Simulation summary

1. Mo-site Al at the symmetric tilt grain boundary with (114) boundary plane and [1-10] tilt axis in C11b MoSi2, solute on the Mo site 2.1 Å away from the interface plane, boundary area of 0.81 nm² per solute atom: r2SCAN (remark: not checked against measurements) segregation energy from a substitutional site in bulk MoSi2 (negative if bound) -1.19 eV
2. (110) surface of MgF2, reaction Mg(SCH3)2* → Mg vacancy + Mg(SCH3)2(g) at a top Mg atom (originally bonded to 5 F), 1.58 nm² surface cell: rev-vdW-DF2//r²SCAN+rVV10 (remark: not checked against measurements; a state may be metastable) desorption energy of the etch product 4.02 eV
3. Ru (ruthenium) (space group P6_3/mmc, hexagonal), interstitial H paired with Cu substituting for Ru, supercell with 96 lattice sites: PBEsol on rescaled r²SCAN geometries (remark: not checked against measurements; only an order of magnitude, with no vibrational entropy) log10 of the equilibrium pairing constant (the pairs' concentration over the product of the lone atoms', all per host atom, in dilute solution at 100 °C) 1.8, log10 of the equilibrium pairing constant (the pairs' concentration over the product of the lone atoms', all per host atom, in dilute solution at 400 °C) 1.5
4. zircon (ZrSiO4), P_Si-v_O associate, lowest-energy structure taken separately for each charge: HSE06 (remark: the spin is unsure; not checked against measurements) change in formation energy at a hydrostatic volume change of -1.5% (charge -1, Fermi level at the valence band top) -36 meV, change in formation energy at a hydrostatic volume change of +1.5% (charge -1, Fermi level at the valence band top) 8 meV, change in formation energy at -2% biaxial strain in the (001) plane (charge -1, Fermi level at the valence band top) -185 meV, change in formation energy at +2% biaxial strain in the (001) plane (charge -1, Fermi level at the valence band top) 36 meV, change in formation energy at -1% strain under uniaxial stress along [100] in the most favourable orientation (charge -1, Fermi level at the valence band top) -51 meV, change in formation energy at +1% strain under uniaxial stress along [100] in the most favourable orientation (charge -1, Fermi level at the valence band top) 10 meV
5. bare Cu(111), O atom (bonded to C; O-C 1.14 Å) of intact adsorbed Ni(CO)4, coverage 1.14 per nm²: r²SCAN ΔSCF on r²SCAN+rVV10 geometries (remark: not checked against measurements) initial-state part of the O 1s shift (relative to O bonded to C in gaseous Ni(CO)4, after adding the adsorbate-free surface's work function) 0.57 eV
6. amorphous In-Ga oxide (In:Ga = 1:2), In atom (with a share of the trapped electrons; neighbours O at 2.14, 2.18, 2.25 and 2.31 Å; nearest metal Ga at 2.71 Å; 1.82 Å from the defect) at an O vacancy (charge 0; the missing O was bonded to 1 In and 2 Ga; nearest metals Ga at 1.7 Å, In at 1.8 Å, Ga at 2.4 Å, Ga at 3.4 Å and Ga at 3.4 Å): LAK ΔSCF on r²SCAN geometries (remark: not checked against measurements; a learned potential made the glass; it may ionize in a larger cell) core-level In 3d binding-energy shift (relative to its element's mean in the defect-free film) -1.15 eV
7. O vacancy with added H near the interface of orthorhombic Hf0.5Zr0.5O2(100) on amorphous SiO2, 1.9 Å from interface 1 on the amorphous SiO2 side: HSE06 (remark: one site in one model; the passivant doesn't stay bonded at the defect) net spin moment (charge state +1) 0.00 μB, length of the H atom's shortest bond, to O (charge state +1) 0.963 Å, intrinsic atomic orbital (IAO) charge of the H atom (charge state +1) 0.42 e
8. the reaction Al(N(CH3)2)F2* → AlF2* + N(CH3)2* on Al-terminated Ni2Al3(10-11): r²SCAN+rVV10//rev-vdW-DF2 (remark: the same calculation in rev-vdW-DF2 missed its lab check; the barrier may be far too high, as the path may not begin at the reactant's lowest pose) activation barrier from the adsorbed reactant 1.08 eV, energy of the transition state relative to the gas-phase reactant -2.06 eV
9. elementary step CH3CH(CH3)N* → CH3C(CH3)N* + H* on the Al/Cu-terminated η2-CuAl(001) surface, with cell axes ordered b < c < a: optB88-vdW//rev-vdW-DF2 (remark: the same calculation in rev-vdW-DF2 missed its lab check) activation barrier from the adsorbed reactant 0.06 eV
10. ZrC (zirconium carbide) (space group Fm-3m, cubic), O_i center, ground-state site, kick-out geometry with O on the C site, O neighbors: 6 Zr and 1 C, matrix C shifted off-lattice, O source: H2O, by-product: H2: RPBE on rescaled r²SCAN geometries (remark: not checked against measurements) solution energy (without zero-point energy) 1.64 eV, solution energy (with zero-point energy from r2SCAN) 1.41 eV
11. the gas-phase dissociation WCl5(thf)⁻ → WCl4(thf)⁻ + Cl, thf: tetrahydrofuran: ωB97M-V//ωB97X-D3(BJ) (remark: not checked against measurements; far from the other functionals) dissociation energy at 0 K 3.93 eV
12. Mo3Si (trimolybdenum silicide) (space group Pm-3n, cubic), vacancy-mediated Ag diffusion, on the Mo sublattice, in a pair with one Mo vacancy: PBEsol on r²SCAN geometries (remark: not checked against measurements) solute-vacancy binding energy (positive if they attract) 1.48 eV
13. adsorbate-free Pd(111) surface, ordered monolayer of the thiol C4H10S (R-SH → RS* + ½ H2, R = butyl), grafting density 5.09 molecules/nm², 1 per simulation cell: rev-vdW-DF2 (remark: this kind of calculation missed its lab check; r2SCAN+rVV10's magnetism here may be an artefact) monolayer thickness (from the uncoated surface's top atom to the molecules', not counting H) 6.4 Å
14. a 2-atom Mg cluster on θ-TaN(0001), with a full layer of NH in the places of the next N, unreacted with the surface: r²SCAN+rVV10 (remark: this method missed its lab check; the program warned about an electronic state; the slab's magnetism may be an artefact; an idealized termination) energy of the heaped or upright form less the flat-lying form 1.25 eV
15. dissociation of adsorbed HfHNF into adsorbed HfNF and H on the Hf/N-terminated HfN(100) surface: r²SCAN+rVV10//rev-vdW-DF2 (remark: the same calculation in rev-vdW-DF2 missed its lab check) activation barrier from the adsorbed reactant 0.96 eV
16. β-Si3N4(0001) with 6.0 NH2 and 6.0 NH per nm², band of the rock of NH2 bonded to Hf (one mode per cell) at the reacting site after the step N-Hf(NH2)(NEtMe)2* + NH3 → N-Hf(NH2)2(NEtMe)* + HNEtMe (earlier: Hf(NEtMe)4 binds at N-H and loses NEtMe as HNEtMe, then NH3 replaces the grafted group's NEtMe with NH2, releasing HNEtMe), 1.5 nm² cell: r²SCAN+rVV10 (remark: the product may have lower forms; less sure, as it couples to atoms that were held) share of the named motion in the band 54 %
17. (CH3)3CNH2(ads) → CH3C(CH2)(CH3)NH2(ads) + H(ads) on Ir(111) with 1.9 nm⁻² of preadsorbed hexafluoroacetylacetonate, 1.61 nm² cell, hfac: hexafluoroacetylacetonate: harmonic transition-state theory on optB88-vdW//rev-vdW-DF2 (remark: the same calculation in rev-vdW-DF2 missed its lab check on clean surfaces' barriers; any barrier to entering the layer is left out; may be too fast, as any rise to the separated fragments isn't counted) log10 of the reaction probability per collision from the gas (300 °C, if the layer doesn't block it) 0.0
18. baddeleyite-type hafnium oxide, Ba_Hf-Ba_Hf associate, charge -1, spin 1/2, about C1 symmetry, nucleus: O with 1 O at 2.01 Å, 2 Hf at 2.01 to 2.32 Å and 2 Ba at 2.45 to 2.57 Å, part of the defect and with the most spin: PBEsol on HSE06 geometries (remark: this charge is never the stable one) isotropic ¹⁷O hyperfine coupling a -49.4 MHz, axial ¹⁷O hyperfine coupling b (A∥ = a + 2b) -77.0 MHz, quadrupole coupling eQVzz/h of ¹⁷O -7.02 MHz, net spin on the atom (in its Voronoi cell) 0.485 electrons
19. reconstructed OH-terminated amorphous SiO2 after addition of HF at 4.1 per nm², recoil ejection of SiF2(OH) from the surface, COM kick to SiF2(OH) along the outward normal, E_recoil = 15.33 eV, 1 Si-O bond to slab, group's Si at depth 2.76 Å from topmost atom, A_cell = 1.45 nm², T = 0 K, one run: r²SCAN molecular dynamics (remark: a learned potential made the glass) greatest force pulling the SiF2(OH) back 6.19 eV/Å, rise of the SiF2(OH) at the greatest force 0.830 Å, angle of its flight from the normal (as the SiF2(OH) comes clear) 60 degrees, kinetic energy of its lateral motion (as the SiF2(OH) comes clear) 0.49 eV, kinetic energy of its rotation and vibration (as the SiF2(OH) comes clear) 0.43 eV, kinetic energy of the slab (as the SiF2(OH) comes clear) 3.66 eV
20. amorphous In-Zn-O with In:Zn = 1:2, Zn atom (bonded to 4 O; 3.59 Å from the defect) at an O vacancy holding one H (charge +1; as H on metal; the missing O was bonded to 2 In and 2 Zn; nearest metals Zn at 1.9 Å, In at 2.0 Å, Zn at 2.3 Å, In at 2.4 Å and Zn at 3.3 Å): LAK on r²SCAN geometries (remark: such values missed their lab check; a learned potential made the glass) quadrupole coupling C_Q of ⁶⁷Zn -15.9 MHz
21. ordered Mg0.125Zn0.875Se (space group F-43m, cubic), Ge_Zn center, alloy with ordered site occupancy, 4b crystallographic site with 4 adjacent selenium atoms, 2.47 Å away on average: r²SCAN with HSE06 band edges (remark: the host's gap may be too narrow) transition level above valence band (+2/+1) 0.95 eV, transition level below conduction band (+2/+1) 1.55 eV, transition level above valence band (+1/0) 1.29 eV, transition level below conduction band (+1/0) 1.21 eV
22. HI adsorbate on Al/Cu-terminated θ-phase CuAl2(101): RPBE//rev-vdW-DF2 (remark: the same calculation in rev-vdW-DF2 missed its lab check; some starts fell apart, so it may be short-lived) adsorption energy (negative if bound) 0.07 eV
23. bare Mo(110), C atom (in C14H20HfO; bonded to H, 2 C and Hf, and to Mo of the surface) of reacted Hf(MeCp)2Me(OMe) (rearranged), coverage 0.65 per nm²: r²SCAN on r²SCAN+rVV10 geometries (remark: other products may be lower) Bader charge of C (ground state) -0.37 e, Bader charge of C (with the core hole, counting its charge) -1.33 e, adsorbate's gain of Bader electrons with the core hole (which overstates the charge transfer) 0.68
24. wurtzite GaN co-doped with Li (4.17% of cation sites) and Ti (8.33% of cation sites), zero stress, one Ga42Ti4Li2N48 SQS supercell, best unconstrained minimum-energy path found for switching 48 f.u.: PBEsol (remark: not checked against measurements) switching barrier 86.6 meV per formula unit
25. Ge (germanium) (space group Fd-3m, cubic), ordered Ga-for-Ge substitution (1 per 16 Ge sites), cell formula Ge15Ga, SG R3m, charge 0, tensile axis [111], other σij = 0: r2SCAN (remark: on a k-mesh that may miss the band edges) computed band gap (from the highest filled to the lowest empty level, so zero if the guest adds carriers, at 12.5% tensile strain) 0.00 eV, computed band gap (from the highest filled to the lowest empty level, so zero if the guest adds carriers, at 15% tensile strain) 0.00 eV, computed band gap (from the highest filled to the lowest empty level, so zero if the guest adds carriers, at 17.5% tensile strain) 0.00 eV, computed band gap (from the highest filled to the lowest empty level, so zero if the guest adds carriers, at 18.6% tensile strain) 0.00 eV, computed band gap (from the highest filled to the lowest empty level, so zero if the guest adds carriers, at 20% tensile strain) 0.00 eV, computed band gap (from the highest filled to the lowest empty level, so zero if the guest adds carriers, at 22.5% tensile strain) 0.00 eV
26. gas-phase ligand exchange Ir(Me-amd)(CO)2 + Al(CH3)3 → Ir(CH3)(CO)2 + Al(Me-amd)(CH3)2, Me-amd: N,N'-dimethylacetamidinate: ωB97X-D3(BJ) transition-state entropy at 298 K and 1 bar (relative to the separated reactants, singlet path, step 1 of 2) -222.2 J/(mol K), zero-point contribution to the transition-state enthalpy (relative to the separated reactants, singlet path, step 1 of 2) 10.2 kJ/mol
27. Si(100)-(2×1), with one H on each dimer atom, reaction Si-H* + Si3H8 → Si-SiH2(SiH3)* + SiH4 (ligand exchange on a hydrogen-ended surface), 1.18 nm² cell: r²SCAN+rVV10 H-Si distance at the transition state (a bond that the reaction forms) 1.78 Å, Si-Si distance at the transition state (a bond that the reaction forms) 2.57 Å, Si-H distance at the transition state (a bond that the reaction breaks) 1.86 Å, Si-Si distance at the transition state (a bond that the reaction breaks) 2.52 Å, lower bound on the transition state's imaginary frequency 592 cm-1
28. S at the coincidence interface of Ru(0001) with Si-terminated 3C-SiC(111), one solute atom per 0.76 nm², matched at 4:3 surface cells, rotated by 30°, SiC strained by 1.4% and 1.4%: PBEsol (remark: not checked against measurements; an idealized interface, with no sites tried inside the SiC) segregation energy from a substitutional site in bulk Ru (negative if bound) (most stable site) -1.06 eV
29. Pd_Nb substitutional defect in amorphous NbN, site average: r2SCAN (remark: not checked against measurements; a learned potential made the glass; some hops end in hardly any well; only 2 sites gave a value; sites were chosen for an easy hop of the host's atom) barrier to hop into a neighbouring Nb vacancy 0.10 eV
30. Ge-substituted wurtzite Zn0.67Mg0.33O (cation-site fraction 4.17%) with compensating cation vacancies (cation-site fraction 4.17%), fully relaxed, single Zn28Mg16Ge2O48 SQS: LDA (remark: not checked against measurements) longitudinal sound speed along c at open circuit 6.30 km/s
31. rock-salt magnesium oxide, N_O-Na_Mg associate, charge +1, spin 1/2, about Cs symmetry, nucleus: Na with 5 O at 2.20 to 2.23 Å and 1 N at 2.70 Å, part of the defect, 2.7 Å from the atom with the most spin: HSE06 (remark: this charge is never the stable one) quadrupole coupling eQVzz/h of ²³Na 5.71 MHz, field-gradient asymmetry η 0.22, net spin on the atom (in its Voronoi cell) -0.001 electrons
32. aqueous acid attack by H3O⁺ on cluster-modeled SiGe (Si(GeH3)2(OH)-GeH3) with hydrolytic Si-Ge bond rupture, direct reaction in 1 M etchant without forming an adduct, 3 extra explicit solvent waters: ωB97M-V/C-PCM//B3LYP-D4 (remark: this method missed its lab check; probably too high, as the hydronium must stay beside the bond) Gibbs energy of the reactant complex relative to the separated reactants (25 °C) 41.2 kJ/mol, Gibbs energy of the first transition state relative to the separated reactants (Si-O forms, Si-Ge breaks and H transfer, 25 °C) 165.8 kJ/mol, Gibbs energy of the intermediate relative to the separated reactants (with the bond broken and a new group on the center, 25 °C) 143.3 kJ/mol, Gibbs energy of the second transition state relative to the separated reactants (3 H transfers, 25 °C) 149.7 kJ/mol, Gibbs energy of the product complex relative to the separated reactants (25 °C) -24.9 kJ/mol